formula & space group & functional & result \\
\hline
monoclinic AuTeI & P2$_{1}$/c, No. 14 & r2SCAN+rVV10 & I 5p orbital occupancy per atom 5.4; mean energy of the filled iodine 5p states measured from the valence band edge -1.71 eV \\
monoclinic C$_{12}$H$_{24}$AgI$_{3}$S$_{6}$ & C2/m, No. 12 & r2SCAN+rVV10 & I 5p orbital occupancy per atom 5.2; mean energy of the filled iodine 5p states measured from the valence band edge -2.27 eV \\
orthorhombic (NH$_{4}$)$_{2}$VF$_{5}$ & Pnma, No. 62 & r2SCAN+U+rVV10 & N 2p orbital occupancy per atom 4.2; mean energy of the filled nitrogen 2p states measured from the valence band edge -8.68 eV; H 1s orbital occupancy per atom 0.4; mean energy of the filled hydrogen 1s states measured from the valence band edge -8.73 eV; V 3d orbital occupancy per atom 2.9; mean energy of the filled vanadium 3d states measured from the valence band edge -2.26 eV \\
cubic Ta$_{3}$Pt$_{2}$N & P4$_{1}$32, No. 213 & r²SCAN & Ta 5d orbital occupancy per atom 3.8; E$_{F}$-referenced center of mass of the occupied Ta 5d partial DOS -3.07 eV; Pt 5d orbital occupancy per atom 8.8; E$_{F}$-referenced center of mass of the occupied Pt 5d partial DOS -4.13 eV; N 2p orbital occupancy per atom 4.1; E$_{F}$-referenced center of mass of the occupied N 2p partial DOS -5.97 eV \\
triclinic H$_{5}$As$_{3}$O$_{10}$ & P-1, No. 2 & r2SCAN+rVV10 & O 2p orbital occupancy per atom 4.9; mean energy of the filled oxygen 2p states measured from the valence band edge -2.57 eV \\
ScIrPtZn & Pmmm & r²SCAN & Zn 3d orbital occupancy per atom 9.9; E$_{F}$-referenced center of mass of the occupied Zn 3d partial DOS -7.48 eV \\
orthorhombic Ag$_{5}$Ga$_{2}$Sn & Immm, No. 71 & r²SCAN & Sn 5s orbital occupancy per atom 1.6; E$_{F}$-referenced center of mass of the occupied Sn 5s partial DOS -6.67 eV; Sn 5p orbital occupancy per atom 2.6; E$_{F}$-referenced center of mass of the occupied Sn 5p partial DOS -3.75 eV \\
monoclinic SrCu$_{3}$Sn$_{2}$ & C2/m, No. 12 & r²SCAN & Cu 3d orbital occupancy per atom 9.8; E$_{F}$-referenced center of mass of the occupied Cu 3d partial DOS -3.16 eV; Sn 5s orbital occupancy per atom 1.6; E$_{F}$-referenced center of mass of the occupied Sn 5s partial DOS -7.54 eV; Sn 5p orbital occupancy per atom 3.5; E$_{F}$-referenced center of mass of the occupied Sn 5p partial DOS -2.69 eV \\